Relaxed structures from a DFT study of CHOH adsorbed on Ru(0001) precovered with 3.1 Me-amd per nm²

They can include metastable forms and reference structures, such as a clean host or a free molecule. Learned potentials proposed many of the starting structures, and made any amorphous part.

A slab (C21H47N10ORu100), relaxed in rev-vdW-DF2 with the first 50 atoms held:
179
Lattice="13.5531 0 0 -6.7765 11.7373 0 0 0 25" pbc="T T F"
Ru 0 1.565 6
Ru 2.711 1.565 6
Ru 5.421 1.565 6
Ru 8.132 1.565 6
Ru 10.842 1.565 6
Ru -1.355 3.912 6
Ru 1.355 3.912 6
Ru 4.066 3.912 6
Ru 6.777 3.912 6
Ru 9.487 3.912 6
Ru -2.711 6.26 6
Ru 0 6.26 6
Ru 2.711 6.26 6
Ru 5.421 6.26 6
Ru 8.132 6.26 6
Ru -4.066 8.607 6
Ru -1.355 8.607 6
Ru 1.355 8.607 6
Ru 4.066 8.607 6
Ru 6.776 8.607 6
Ru -5.421 10.955 6
Ru -2.711 10.955 6
Ru 0 10.955 6
Ru 2.711 10.955 6
Ru 5.421 10.955 6
Ru 1.355 0.782 8.138
Ru 4.066 0.782 8.138
Ru 6.777 0.782 8.138
Ru 9.487 0.782 8.138
Ru 12.198 0.782 8.138
Ru 0 3.13 8.138
Ru 2.711 3.13 8.138
Ru 5.421 3.13 8.138
Ru 8.132 3.13 8.138
Ru 10.843 3.13 8.138
Ru -1.355 5.477 8.138
Ru 1.355 5.477 8.138
Ru 4.066 5.477 8.138
Ru 6.777 5.477 8.138
Ru 9.487 5.477 8.138
Ru -2.711 7.825 8.138
Ru 0 7.825 8.138
Ru 2.711 7.825 8.138
Ru 5.421 7.825 8.138
Ru 8.132 7.825 8.138
Ru -4.066 10.172 8.138
Ru -1.355 10.172 8.138
Ru 1.355 10.172 8.138
Ru 4.066 10.172 8.138
Ru 6.777 10.172 8.138
Ru 0.01 1.575 10.29
Ru 2.715 1.567 10.285
Ru 5.423 1.559 10.268
Ru 8.128 1.56 10.27
Ru 10.84 1.558 10.26
Ru -1.361 3.901 10.278
Ru 1.36 3.893 10.272
Ru 4.065 3.916 10.275
Ru 6.776 3.908 10.264
Ru 9.478 3.901 10.262
Ru -2.695 6.268 10.279
Ru -0.011 6.256 10.252
Ru 2.721 6.266 10.265
Ru 5.424 6.266 10.274
Ru 8.117 6.276 10.262
Ru -4.069 8.601 10.269
Ru -1.366 8.594 10.256
Ru 1.365 8.607 10.261
Ru 4.068 8.605 10.278
Ru 6.771 8.605 10.291
Ru 0.004 10.948 10.303
Ru -5.426 10.968 10.284
Ru -2.717 10.954 10.281
Ru 2.706 10.952 10.275
Ru 5.423 10.954 10.269
Ru 4.099 0.781 12.311
Ru 9.494 0.796 12.295
Ru 12.2 0.787 12.296
Ru 5.448 3.148 12.307
Ru 8.101 3.142 12.306
Ru 6.771 5.449 12.314
Ru 9.455 5.438 12.284
Ru 1.402 5.507 12.291
Ru 4.077 5.482 12.314
Ru -0.008 7.762 12.338
Ru 2.678 7.79 12.32
Ru -1.381 10.156 12.326
Ru 6.786 10.199 12.31
Ru 1.357 0.827 12.419
Ru 6.793 0.764 12.423
Ru 2.738 3.128 12.4
Ru 10.812 3.109 12.392
Ru -0.064 3.158 12.367
Ru -1.326 5.414 12.351
Ru 5.4 7.837 12.416
Ru 8.172 7.829 12.374
Ru -4.068 10.188 12.382
Ru 1.362 10.169 12.399
Ru 4.092 10.174 12.374
Ru -2.749 7.76 12.504
C -1.247 7.98 13.927
N -0.672 4.411 14.245
H 1.323 5.162 14.333
H 9.117 5.624 14.312
N -4.222 7.748 14.254
O -1.28 9.344 14.422
N 4.37 10.202 14.441
N 1.259 1.206 14.508
N 2.788 2.955 14.495
N 10.864 3.292 14.482
N 5.296 8.076 14.511
H -0.311 9.646 14.496
N -3.913 10.045 14.47
H 9.788 0.03 14.59
H 3.602 0.264 14.604
N 6.966 0.595 14.55
H 4.44 4.227 14.611
N 1.18 10.222 14.552
H 6.688 11.358 14.642
H 9.089 2.222 14.685
H 6.322 2.58 14.676
H 6.003 6.118 14.714
H 2.312 8.457 14.682
H -1.33 7.305 14.806
H 11.437 0.502 14.992
C -1.696 3.953 15.04
C 0.416 5.064 14.975
C 9.34 6.481 14.991
C -4.007 8.864 15.04
C 4.959 9.217 15.129
C 3.929 11.421 15.094
C 1.965 2.137 15.162
C 0.68 11.298 15.221
C 0.385 0.36 15.306
C 6.413 1.7 15.332
C 9.753 2.837 15.31
C 3.637 3.856 15.268
H 0.155 6.078 15.319
C 1.73 9.115 15.347
C -3.319 11.124 15.256
C 5.765 6.983 15.353
H -3.239 6.29 15.471
H 3.088 4.745 15.639
H -2.337 10.818 15.642
H 5.404 1.46 15.715
H 9.151 3.683 15.692
H 8.538 6.426 15.748
H -0.416 0.943 15.797
H 0.753 4.463 15.834
H 0.929 8.49 15.792
H 6.681 7.244 15.915
H 4.114 3.357 16.131
H 4.995 6.664 16.083
H -3.953 11.43 16.102
H -5.856 11.538 16.095
H 7.056 1.985 16.184
H 10.089 2.228 16.169
H 2.394 9.455 16.157
H 3.683 11.293 16.163
C -1.669 4.225 16.526
C -3.778 8.703 16.521
C 5.278 9.363 16.602
C 1.865 2.241 16.672
H -1.291 5.235 16.738
H -2.728 8.416 16.707
C 0.604 11.274 16.734
H 6.322 9.069 16.788
H 0.862 1.976 17.027
H 2.096 3.251 17.027
H -1.004 3.516 17.048
H 10.887 4.134 16.97
H -4.417 7.926 16.957
H 5.157 10.389 16.958
H 6.45 0 17.086
H -3.965 9.64 17.058
H 0.639 10.252 17.124
H 8.218 0.097 17.184
H 2.574 1.554 17.165
H 4.646 8.704 17.22

A slab (C21H47N10ORu100), relaxed in rev-vdW-DF2 with the first 50 atoms held:
179
Lattice="13.5531 0 0 -6.7765 11.7373 0 0 0 25" pbc="T T F"
Ru 0 1.565 6
Ru 2.711 1.565 6
Ru 5.421 1.565 6
Ru 8.132 1.565 6
Ru 10.842 1.565 6
Ru -1.355 3.912 6
Ru 1.355 3.912 6
Ru 4.066 3.912 6
Ru 6.777 3.912 6
Ru 9.487 3.912 6
Ru -2.711 6.26 6
Ru 0 6.26 6
Ru 2.711 6.26 6
Ru 5.421 6.26 6
Ru 8.132 6.26 6
Ru -4.066 8.607 6
Ru -1.355 8.607 6
Ru 1.355 8.607 6
Ru 4.066 8.607 6
Ru 6.776 8.607 6
Ru -5.421 10.955 6
Ru -2.711 10.955 6
Ru 0 10.955 6
Ru 2.711 10.955 6
Ru 5.421 10.955 6
Ru 1.355 0.782 8.138
Ru 4.066 0.782 8.138
Ru 6.777 0.782 8.138
Ru 9.487 0.782 8.138
Ru 12.198 0.782 8.138
Ru 0 3.13 8.138
Ru 2.711 3.13 8.138
Ru 5.421 3.13 8.138
Ru 8.132 3.13 8.138
Ru 10.843 3.13 8.138
Ru -1.355 5.477 8.138
Ru 1.355 5.477 8.138
Ru 4.066 5.477 8.138
Ru 6.777 5.477 8.138
Ru 9.487 5.477 8.138
Ru -2.711 7.825 8.138
Ru 0 7.825 8.138
Ru 2.711 7.825 8.138
Ru 5.421 7.825 8.138
Ru 8.132 7.825 8.138
Ru -4.066 10.172 8.138
Ru -1.355 10.172 8.138
Ru 1.355 10.172 8.138
Ru 4.066 10.172 8.138
Ru 6.777 10.172 8.138
Ru 0.008 1.553 10.266
Ru 2.715 1.576 10.275
Ru 5.422 1.564 10.264
Ru 8.129 1.563 10.261
Ru 10.846 1.564 10.278
Ru -1.373 3.916 10.267
Ru 1.374 3.927 10.271
Ru 4.057 3.912 10.262
Ru 6.777 3.903 10.262
Ru 9.5 3.899 10.275
Ru -2.708 6.266 10.266
Ru 0.008 6.27 10.271
Ru 2.713 6.256 10.282
Ru 5.411 6.26 10.264
Ru 8.146 6.271 10.257
Ru -4.066 8.597 10.272
Ru -1.356 8.601 10.3
Ru 1.337 8.605 10.281
Ru 4.072 8.601 10.265
Ru 6.772 8.616 10.301
Ru 0.001 10.945 10.267
Ru 2.706 10.944 10.261
Ru -5.434 10.959 10.279
Ru -2.706 10.951 10.259
Ru 5.431 10.966 10.29
Ru 4.073 0.757 12.299
Ru 6.763 0.783 12.321
Ru 8.118 3.111 12.32
Ru 0.055 3.168 12.291
Ru -1.33 5.444 12.299
Ru 1.329 5.484 12.324
Ru 6.819 5.461 12.275
Ru 5.405 7.772 12.345
Ru -4.054 10.202 12.283
Ru 1.356 10.187 12.303
Ru 4.045 10.175 12.3
Ru 1.381 0.775 12.419
Ru 9.478 0.76 12.382
Ru 12.155 0.828 12.364
Ru 2.673 3.128 12.395
Ru 5.457 3.101 12.43
Ru 10.869 3.089 12.364
Ru 9.482 5.442 12.375
Ru -2.774 7.832 12.373
Ru -0.055 7.811 12.411
Ru 2.703 7.848 12.403
Ru 8.174 7.821 12.357
Ru -1.345 10.181 12.409
Ru 6.757 10.221 12.404
Ru 4.103 5.525 12.476
H 6.763 2.36 13.493
C 4.071 3.853 13.652
H 6.917 5.982 14.236
N 4.903 6.69 14.222
N -4.189 7.821 14.249
N 11.575 2.043 14.256
H -0.074 3.037 14.332
H -4.107 9.956 14.347
H -1.259 5.74 14.443
N -0.722 7.778 14.438
H 4.803 9.467 14.438
N 1.39 0.536 14.521
N 9.598 0.858 14.469
N 9.356 5.52 14.468
N 2.929 7.855 14.502
N -1.219 10.039 14.514
N 6.524 10.645 14.464
H 9.156 3.457 14.617
H 5.212 0.359 14.685
H 3.157 1.627 14.726
H 1.072 11.495 14.679
H 1.446 9.275 14.796
C 6.051 6.115 14.928
C 10.605 1.478 15.048
C -0.918 2.732 14.995
O 3.992 3.87 15.033
C 9.333 6.702 15.044
C 3.913 7.172 15.044
C -4.267 9.071 15.001
C -0.726 6.483 15.09
C -0.984 8.888 15.149
H 3.081 4.167 15.246
H 0.295 6.079 15.238
C 5.481 9.926 15.178
C -6.246 11.477 15.16
C 8.515 0.367 15.306
C 2.293 1.336 15.332
C 9.21 4.327 15.288
C -1.518 11.208 15.332
H 5.828 5.142 15.391
C 2.071 8.605 15.399
H -1.281 3.659 15.473
H -5.26 9.2 15.457
H 7.915 1.203 15.711
H 1.81 2.273 15.677
H 6.439 6.821 15.686
H -0.449 2.087 15.752
H -3.492 9.145 15.779
H 5.89 9.1 15.794
H 4.868 10.582 15.823
H -2.495 11.108 15.838
H 8.28 4.343 15.887
H 10.07 4.191 15.968
H -1.276 6.464 16.047
H 1.412 7.947 15.987
H 2.665 9.218 16.104
H -0.758 11.402 16.11
H 2.098 11.483 16.145
H 2.665 0.802 16.223
C 3.97 6.926 16.532
C 9.262 6.854 16.545
C 10.645 1.572 16.558
H 4.447 5.963 16.75
C -0.94 8.899 16.666
C -6.277 11.482 16.678
H 8.428 7.51 16.841
H 9.664 1.884 16.945
H 11.394 2.276 16.928
H -3.372 7.32 16.934
H 10.861 0.586 17.002
H 9.135 5.893 17.049
H 2.961 6.917 16.964
H -0.171 9.613 16.999
H 0.51 0.765 17.088
H 4.543 7.71 17.058
H -0.689 7.925 17.094
H -1.888 9.242 17.111
H -5.381 10.975 17.075
H 6.402 10.962 17.08

A slab (C21H47N10ORu100), relaxed in rev-vdW-DF2 with the first 50 atoms held:
179
Lattice="13.5531 0 0 -6.7765 11.7373 0 0 0 25" pbc="T T F"
Ru 0 1.565 6
Ru 2.711 1.565 6
Ru 5.421 1.565 6
Ru 8.132 1.565 6
Ru 10.842 1.565 6
Ru -1.355 3.912 6
Ru 1.355 3.912 6
Ru 4.066 3.912 6
Ru 6.777 3.912 6
Ru 9.487 3.912 6
Ru -2.711 6.26 6
Ru 0 6.26 6
Ru 2.711 6.26 6
Ru 5.421 6.26 6
Ru 8.132 6.26 6
Ru -4.066 8.607 6
Ru -1.355 8.607 6
Ru 1.355 8.607 6
Ru 4.066 8.607 6
Ru 6.776 8.607 6
Ru -5.421 10.955 6
Ru -2.711 10.955 6
Ru 0 10.955 6
Ru 2.711 10.955 6
Ru 5.421 10.955 6
Ru 1.355 0.782 8.138
Ru 4.066 0.782 8.138
Ru 6.777 0.782 8.138
Ru 9.487 0.782 8.138
Ru 12.198 0.782 8.138
Ru 0 3.13 8.138
Ru 2.711 3.13 8.138
Ru 5.421 3.13 8.138
Ru 8.132 3.13 8.138
Ru 10.843 3.13 8.138
Ru -1.355 5.477 8.138
Ru 1.355 5.477 8.138
Ru 4.066 5.477 8.138
Ru 6.777 5.477 8.138
Ru 9.487 5.477 8.138
Ru -2.711 7.825 8.138
Ru 0 7.825 8.138
Ru 2.711 7.825 8.138
Ru 5.421 7.825 8.138
Ru 8.132 7.825 8.138
Ru -4.066 10.172 8.138
Ru -1.355 10.172 8.138
Ru 1.355 10.172 8.138
Ru 4.066 10.172 8.138
Ru 6.777 10.172 8.138
Ru 0.008 1.553 10.266
Ru 2.715 1.576 10.275
Ru 5.422 1.564 10.264
Ru 8.129 1.563 10.26
Ru 10.846 1.564 10.278
Ru -1.373 3.916 10.267
Ru 1.374 3.927 10.271
Ru 4.057 3.912 10.262
Ru 6.777 3.903 10.262
Ru 9.5 3.899 10.275
Ru -2.708 6.266 10.266
Ru 0.008 6.27 10.271
Ru 2.713 6.256 10.282
Ru 5.411 6.26 10.264
Ru 8.146 6.271 10.257
Ru -4.066 8.597 10.273
Ru -1.356 8.601 10.3
Ru 1.337 8.605 10.281
Ru 4.072 8.601 10.265
Ru 6.773 8.616 10.301
Ru 0.001 10.944 10.267
Ru 2.706 10.944 10.261
Ru -5.434 10.959 10.279
Ru -2.706 10.951 10.258
Ru 5.431 10.966 10.29
Ru 4.073 0.757 12.298
Ru 6.763 0.784 12.321
Ru 8.118 3.111 12.319
Ru 0.055 3.168 12.291
Ru -1.33 5.444 12.299
Ru 1.329 5.485 12.324
Ru 6.819 5.461 12.275
Ru 5.405 7.772 12.345
Ru -4.052 10.202 12.283
Ru 1.356 10.187 12.303
Ru 4.046 10.175 12.3
Ru 1.381 0.774 12.419
Ru 9.478 0.76 12.382
Ru 12.155 0.828 12.364
Ru 2.673 3.128 12.395
Ru 5.457 3.101 12.429
Ru 10.869 3.089 12.365
Ru 9.481 5.442 12.374
Ru -2.774 7.834 12.374
Ru -0.055 7.812 12.411
Ru 2.704 7.848 12.403
Ru 8.174 7.82 12.357
Ru -1.345 10.182 12.408
Ru 6.757 10.22 12.404
Ru 4.103 5.525 12.476
H 6.763 2.359 13.492
C 4.072 3.853 13.652
H 6.919 5.983 14.236
N 4.904 6.69 14.222
N 11.574 2.044 14.256
H -0.075 3.038 14.332
N -4.198 7.819 14.253
H -4.194 9.954 14.347
H -1.26 5.741 14.444
N -0.728 7.78 14.438
H 4.804 9.465 14.438
N 1.389 0.536 14.522
N 9.598 0.857 14.469
N 9.357 5.517 14.467
N 2.93 7.853 14.502
N -1.222 10.042 14.513
N 6.525 10.643 14.465
H 9.112 3.457 14.616
H 5.217 0.364 14.681
H 3.154 1.629 14.727
H 1.072 11.493 14.679
H 1.445 9.271 14.796
C 6.053 6.115 14.928
C 10.605 1.477 15.048
C -0.919 2.732 14.995
O 3.993 3.87 15.033
C 9.344 6.698 15.046
C 3.914 7.171 15.044
C -4.283 9.065 15.009
C -0.731 6.486 15.092
C -0.986 8.892 15.149
H 3.082 4.167 15.247
H 0.291 6.085 15.243
C 5.483 9.923 15.178
C -6.246 11.476 15.161
C 8.516 0.364 15.306
C 2.289 1.338 15.333
C 9.21 4.323 15.287
C -1.52 11.213 15.329
H 5.831 5.142 15.391
C 2.07 8.602 15.399
H -1.28 3.659 15.474
H -5.257 9.159 15.514
H 7.915 1.199 15.714
H 1.806 2.276 15.675
H 6.44 6.821 15.685
H -3.474 9.168 15.747
H -0.45 2.086 15.752
H 5.893 9.095 15.792
H 4.87 10.577 15.825
H -2.5 11.117 15.83
H 10.09 4.163 15.935
H 8.304 4.361 15.92
H -1.283 6.469 16.048
H 1.41 7.942 15.985
H 2.662 9.213 16.106
H -0.763 11.404 16.11
H 2.1 11.479 16.144
H 2.662 0.807 16.225
C 9.303 6.847 16.547
C 3.971 6.925 16.532
C 10.645 1.569 16.558
H 4.449 5.963 16.75
C -0.938 8.906 16.665
C -6.277 11.481 16.679
H 9.665 1.882 16.947
H 11.396 2.271 16.929
H -3.384 7.422 16.907
H 8.405 7.4 16.869
H 10.861 0.581 17
H 2.962 6.914 16.963
H -0.158 9.611 16.994
H 0.502 0.764 17.088
H 9.307 5.88 17.057
H 4.542 7.71 17.058
H -0.697 7.93 17.095
H -1.879 9.262 17.112
H -5.376 10.982 17.075
H 6.408 10.953 17.081

A slab (C21H47N10ORu100), relaxed in rev-vdW-DF2 with the first 50 atoms held:
179
Lattice="13.5531 0 0 -6.7765 11.7373 0 0 0 25" pbc="T T F"
Ru 0 1.565 6
Ru 2.711 1.565 6
Ru 5.421 1.565 6
Ru 8.132 1.565 6
Ru 10.842 1.565 6
Ru -1.355 3.912 6
Ru 1.355 3.912 6
Ru 4.066 3.912 6
Ru 6.777 3.912 6
Ru 9.487 3.912 6
Ru -2.711 6.26 6
Ru 0 6.26 6
Ru 2.711 6.26 6
Ru 5.421 6.26 6
Ru 8.132 6.26 6
Ru -4.066 8.607 6
Ru -1.355 8.607 6
Ru 1.355 8.607 6
Ru 4.066 8.607 6
Ru 6.776 8.607 6
Ru -5.421 10.955 6
Ru -2.711 10.955 6
Ru 0 10.955 6
Ru 2.711 10.955 6
Ru 5.421 10.955 6
Ru 1.355 0.782 8.138
Ru 4.066 0.782 8.138
Ru 6.777 0.782 8.138
Ru 9.487 0.782 8.138
Ru 12.198 0.782 8.138
Ru 0 3.13 8.138
Ru 2.711 3.13 8.138
Ru 5.421 3.13 8.138
Ru 8.132 3.13 8.138
Ru 10.843 3.13 8.138
Ru -1.355 5.477 8.138
Ru 1.355 5.477 8.138
Ru 4.066 5.477 8.138
Ru 6.777 5.477 8.138
Ru 9.487 5.477 8.138
Ru -2.711 7.825 8.138
Ru 0 7.825 8.138
Ru 2.711 7.825 8.138
Ru 5.421 7.825 8.138
Ru 8.132 7.825 8.138
Ru -4.066 10.172 8.138
Ru -1.355 10.172 8.138
Ru 1.355 10.172 8.138
Ru 4.066 10.172 8.138
Ru 6.777 10.172 8.138
Ru 0.004 1.579 10.275
Ru 2.715 1.573 10.264
Ru 5.428 1.551 10.272
Ru 8.131 1.559 10.273
Ru 10.84 1.566 10.264
Ru -1.357 3.9 10.28
Ru 1.352 3.905 10.277
Ru 4.059 3.918 10.27
Ru 6.781 3.914 10.264
Ru 9.486 3.901 10.27
Ru -2.697 6.271 10.27
Ru -0.015 6.259 10.258
Ru 2.709 6.26 10.276
Ru 5.417 6.259 10.28
Ru 8.116 6.272 10.265
Ru -4.068 8.6 10.265
Ru -1.366 8.604 10.262
Ru 1.36 8.598 10.264
Ru 4.062 8.599 10.287
Ru 6.773 8.599 10.282
Ru 5.412 10.945 10.279
Ru -5.428 10.957 10.265
Ru -2.715 10.96 10.273
Ru 0.008 10.957 10.301
Ru 2.713 10.956 10.276
Ru 1.365 0.77 12.297
Ru 4.07 0.799 12.31
Ru 9.507 0.808 12.307
Ru 12.235 0.753 12.295
Ru 5.466 3.121 12.296
Ru 8.122 3.143 12.308
Ru 9.471 5.449 12.286
Ru -1.368 5.472 12.308
Ru 6.784 5.453 12.315
Ru 2.676 7.802 12.325
Ru -1.381 10.198 12.326
Ru 6.796 10.214 12.306
Ru 6.825 0.765 12.447
Ru -0.028 3.091 12.406
Ru 10.843 3.125 12.4
Ru 2.747 3.162 12.366
Ru 4.065 5.422 12.374
Ru 1.306 5.487 12.369
Ru -0.041 7.807 12.357
Ru 5.411 7.82 12.396
Ru 8.174 7.828 12.368
Ru -4.089 10.207 12.381
Ru 1.385 10.16 12.382
Ru 4.099 10.164 12.387
Ru -2.754 7.793 12.517
C -1.28 8.153 13.941
N 3.402 4.327 14.228
N -4.181 7.758 14.248
H 4.884 2.85 14.314
H 9.076 5.658 14.319
O -1.289 9.543 14.427
N 4.576 10.197 14.43
N -0.291 2.728 14.485
N 10.98 3.16 14.498
N 1.357 5.373 14.462
N 5.396 8.027 14.482
H -0.317 9.779 14.535
N -4.044 10.063 14.475
N 1.348 10.176 14.516
H 10.411 0.322 14.604
H 3.013 0.384 14.628
N 7.253 0.593 14.572
H 1.687 2.072 14.551
H 8.918 3.467 14.632
H 2.345 8.322 14.559
H 5.919 6.021 14.67
H 6.828 2.616 14.81
H -0.691 5.55 14.755
H -1.403 7.523 14.839
C 4.398 3.583 14.991
C 2.466 4.951 15.017
C 9.444 6.486 14.97
C -4.046 8.883 15.044
C 5.176 9.195 15.09
C 0.841 2.208 15.243
C -1.441 2.892 15.153
C 0.956 11.267 15.212
C 4.346 11.431 15.167
H 12.053 0.281 15.282
C 9.765 3.226 15.294
C 0.242 5.699 15.328
H -3.082 6.243 15.296
C 5.906 6.932 15.29
C 1.897 9.047 15.266
C -3.749 11.239 15.286
C 6.828 1.703 15.416
H 5.185 4.207 15.447
H 6.941 7.109 15.628
H 0.617 1.226 15.7
H 0.264 6.747 15.664
H -2.74 11.163 15.729
H 5.807 1.536 15.805
H 9.542 2.255 15.773
H 3.926 2.961 15.777
H 8.772 6.447 15.845
H 1.11 8.505 15.824
H 1.174 2.892 16.044
H 2.688 9.342 15.972
H 9.805 3.996 16.088
H -4.497 11.396 16.084
H 0.207 5.042 16.213
H 5.277 6.743 16.18
H 3.922 11.251 16.173
H 7.495 1.873 16.276
C 2.723 5.163 16.491
C -3.841 8.706 16.527
C 5.621 9.422 16.52
H 6.1 10.407 16.614
C -1.496 2.774 16.664
H 3.796 5.256 16.691
H -2.949 8.086 16.712
C 0.96 11.242 16.728
H 2.227 6.081 16.835
H 6.34 8.665 16.848
H 11.385 1.958 16.975
H -4.696 8.19 16.992
H -3.703 9.661 17.038
H 8.524 0.159 17.14
H -0.518 2.594 17.114
H -1.905 3.699 17.1
H 2.348 4.33 17.111
H 1.124 10.236 17.121
H -0.001 11.605 17.12
H 4.772 9.404 17.226
